r²SCAN+rVV10 run on Rh3Te2 (Cmcm), face: (0 1 0), rich: Te finished: surface formation energy of the most stable termination of the (010) facet at the upper limit of the tellurium chemical potential = 0.48 J/m2, work function of the most stable (010) termination in the Te-rich limit = 4.87 eV